- interface model 3 of SiO2 on Si(001), Si dangling bond (backed by three Si, a centre of the Pb family) near the interface, 0.9 Å into the Si from interface 1, total charge 0, reaction: Si-H + H′2 → Si-H′ + HH′: r2SCAN+rVV10 (remark: one path at one site in one model; the same calculation in HSE06 missed its lab check) forward barrier height 2.56 eV, reverse barrier 2.44 eV, reaction energy, ΔE 0.12 eV
- unsaturated bond on a Si atom bonded to three other Si atoms, close to the interface of HfSiO4 on Si(001), 0.5 Å into the Si from interface 2, the lower (001) face of Si against HfSiO4, total charge 0, reaction: Si-H → H in one of that atom's back bonds: r2SCAN (remark: one path at one site in one model; the same calculation in HSE06 missed its lab check) forward barrier height 1.58 eV, reverse barrier 0.13 eV, reaction energy, ΔE 1.45 eV
- N3≡Ga• dangling bond near the SiO2/Al0.25Ga0.75N polar-face interfaces, 0.6 Å into the Al0.25Ga0.75N from interface 1, the metal face, (0001), of Al0.25Ga0.75N against SiO2, total charge 0, reaction: among the atoms of Ga-H + HF, a step that breaks Ga-H and F-H and forms Al-F and H-H: HSE06 (remark: one path at one site in one model; a more direct path may be much lower; an end point may not be fully relaxed; the path dips below its start; not checked against measurements) forward barrier height 0.12 eV
- O vacancy near the nitrided SiO2/4H-SiC interface (polar faces), 2.1 Å into the amorphous SiO2 from interface 1, the Si face, (0001), of 4H-SiC against nitrided SiO2, total charge 0, reaction: Si-Si + HF → Si-F + H-Si: r2SCAN (remark: one path at one site in one model; an end point may not be fully relaxed; not checked against measurements) forward barrier height 0.82 eV, reverse barrier 3.31 eV, reaction energy, ΔE -2.49 eV
- a Si dangling bond (backed by two O and one Si) near the interface of SiO2 on Si0.75Ge0.25(110) strained to Si, 1.4 Å into the amorphous SiO2 from interface 1, total charge 0, reaction: Si-F + H2O → Si-OH + HF: HISS (remark: one path at one site in one model; an end point may not be fully relaxed; the path dips below its start; the reactants have a lower arrangement; not checked against measurements) forward barrier height 0.53 eV, reaction energy, ΔE -0.51 eV
- an O vacancy near the interface of Al2SiO5 on GaN(0001), 3.0 Å into the amorphous Al2SiO5 from interface 1, the Ga face, (0001), of GaN against Al2SiO5, total charge 0, reaction: the O vacancy + H2 → 2 H on its cations: r2SCAN+rVV10 (remark: one path at one site in one model; may include a change elsewhere in the stack; not checked against measurements) forward barrier height 0.84 eV, reverse barrier 1.34 eV, reaction energy, ΔE -0.51 eV
- an O vacancy near the interface of amorphous La2O3 on amorphous SiO2, 0.3 Å into the amorphous SiO2 from interface 1, total charge 0, reaction: the O vacancy + H2 → 2 H on its cations: r2SCAN (remark: one path at one site in one model; the H2 is bound to the site; the start is hardly a minimum; not checked against measurements) forward barrier height 0.03 eV, reaction energy, ΔE -0.90 eV
- O vacancy close to the interface between Al2O3 and the cation-terminated (001) surface of In0.5Ga0.5As, 1.0 Å into the amorphous Al2O3 from interface 1, the upper cation-terminated (001) face of In0.5Ga0.5As against Al2O3, total charge 0, reaction: the O vacancy + H2 → 2 H on its cations: r2SCAN+rVV10 (remark: one path at one site in one model; not checked against measurements) forward barrier height 0.31 eV, reverse barrier 1.67 eV, reaction energy, ΔE -1.37 eV
- nitrogen vacancy near the HfO2/GaN(0001) interface, 6.2 Å into the GaN from interface 2, the N face, (000-1), of GaN against HfO2, total charge +2, reaction: H in the N vacancy → the vacancy + H on a nearby anion: HSE06 (remark: one path at one site in one model; an end point may not be fully relaxed; a higher saddle may be missing; not checked against measurements) forward barrier height 2.26 eV
- N3≡Ga• dangling bond near the SiO2/GaN polar-face interfaces, 0.7 Å into the GaN from interface 1, the Ga face, (0001), of GaN against SiO2, total charge 0, reaction: among the atoms of Ga-H + NH3, a step that breaks Ga-H and N-H and forms Ga-N and H-H: HISS (remark: one path at one site in one model; a more direct path may be much lower; not checked against measurements) forward barrier height 1.71 eV, reverse barrier 0.34 eV
- a regular Si-Ge bond near the interface of SiO2 on Ge(001), 0.2 Å into the amorphous SiO2 from interface 2, total charge +1, reaction: Si-H-Ge → Si-Ge + H on a nearby anion: r2SCAN (remark: one path at one site in one model; an end point may not be fully relaxed; more than one step, with one saddle converged; not checked against measurements) forward barrier height 1.08 eV
- vacant O site near the boundary between non-crystalline HfO2 and non-crystalline SiO2 (model 2), 0.6 Å into the amorphous SiO2 from interface 1, total charge 0, reaction: the O vacancy + H2 → 2 H on its cations: r2SCAN (remark: one path at one site in one model; the bonds that change differ from those named; not checked against measurements) forward barrier height 2.21 eV, reverse barrier 2.60 eV, reaction energy, ΔE -0.39 eV
- N dangling bond bonded to two Si, close to the interface of Si3N4 on (001) Si, 3.0 Å into the amorphous Si3N4 from interface 1, total charge 0, reaction: N-H + H′2 → N-H′ + HH′: HISS (remark: one path at one site in one model; not checked against measurements) forward barrier height 2.20 eV
- a Ge dangling bond (backed by three Ge) near the interface of GeO2 on Ge(001), 0.9 Å into the Ge from interface 1, total charge 0, reaction: Ge-H + NH3 → Ge-NH2 + H2: HISS (remark: one path at one site in one model; a route with other bond changes is lower; an end point may not be fully relaxed; not checked against measurements) forward barrier height 2.03 eV, reverse barrier 1.83 eV
- oxygen vacancy near the a-Hf0.5Zr0.5O2/a-SiO2 interface, 5.4 Å into the amorphous SiO2 from interface 1, total charge 0, reaction: Si-Si + H2 → Si-H + H-Si: r2SCAN (remark: one path at one site in one model; not checked against measurements) forward barrier height 3.30 eV
- regular aluminum–oxygen bond near the interface of Al2O3 on As-terminated GaAs(001), 2.7 Å into the amorphous Al2O3 from interface 1, the upper As-terminated (001) face of GaAs against Al2O3, total charge 0, reaction: Al-O + H2 → Al-H + H-O: HSE06 (remark: one path at one site in one model; the bonds that change differ from those named; not checked against measurements) forward barrier height 0.93 eV, reverse barrier 0.75 eV, reaction energy, ΔE 0.18 eV
- N dangling bond bonded to three Ga, close to the interface of Si3N4 on polar Al0.25Ga0.75N faces, 0.9 Å into the Al0.25Ga0.75N from interface 2, the N face, (000-1), of Al0.25Ga0.75N against Si3N4, total charge 0, reaction: N-H → bare N + H on a nearby anion: r2SCAN (remark: one path at one site in one model; not checked against measurements) forward barrier height 0.42 eV, reverse barrier 0.31 eV, reaction energy, ΔE 0.11 eV
- a regular Si-O bond near the interface of Al2O3 on 4H-SiC(0001), 0.0 Å into the amorphous Al2O3 from interface 1, the Si face, (0001), of 4H-SiC against Al2O3, total charge 0, reaction: Si-O + H2 → Si-H + H-O: RPBE (remark: one path at one site in one model; not checked against measurements) forward barrier height 2.20 eV, reverse barrier 0.97 eV, reaction energy, ΔE 1.23 eV
- regular Si-O bond near the interface of SiO2 on Si0.5Ge0.5(001) strained to Si, 0.8 Å into the amorphous SiO2 from interface 1, total charge 0, reaction: Si-O + H2 → Si-H + H-O: HSE06 (remark: one path at one site in one model; not checked against measurements) forward barrier height 3.00 eV, reverse barrier 0.72 eV, reaction energy, ΔE 2.27 eV
- threefold-coordinated Ge atom bonded to two Ge and one O, close to the HfO2/Ge(001) interface, 0.4 Å into the Ge from interface 2, the lower (001) face of Ge against HfO2, total charge +1, reaction: Ge-H → bare Ge + H in a nearby bond: HSE06 (remark: one path at one site in one model; a route with other bond changes is lower; more than one step, with one saddle converged; a carrier stays in the bands, so the reacting atoms have another charge; not checked against measurements) forward barrier height 1.71 eV, reverse barrier 0.50 eV